Calculated properties

Formula & Symmetry & Case & Theory & Result & observed \\
\hline
monoclinic SnS & P21/m, monoclinic & - & vdW-DF-cx & formation energy from the elements -0.51 eV/atom & SnS (Pnma): formation enthalpy = -100 kJ/mol (298 K) \\
orthorhombic BiTaO4 & Cmc21, orthorhombic & - & r²SCAN & formation energy from the elements -2.41 eV/atom & - \\
orthorhombic KYBeSe3 & Cmcm, orthorhombic & compare: mixture & BEEF-vdW & DFT formation energy E_form (BEEF-vdW) -1.422 eV/atom; formation energy uncertainty from the BEEF-vdW ensemble 0.137 eV/atom; ensemble uncertainty of the reaction energy for formation from the competing phases 28 meV/atom; ensemble probability of stability against decomposition into its competing phases 7 % & - \\
ThRh3B2 & P6/mmm & - & r2SCAN+rVV10 & transport spin polarisation Pt (negative for minority spin) 11 %; r.m.s. velocity on the Fermi surface 6.66 10⁵ m/s; minimum plasma frequency over all directions 3.26 eV; ρλ product 12.7 10⁻¹⁶ Ω m²; best-axis ρλ product 5.9 10⁻¹⁶ Ω m²; ρ × λ (worst-case axis) 30.1 10⁻¹⁶ Ω m² & - \\